| crystal | space group | system | method | calculated energy gap [eV] |
|---|---|---|---|---|
| CaReSb2 | P4/nmm | on the lattice of CaMnSb2 | DFT-HSE06 | 0.00 |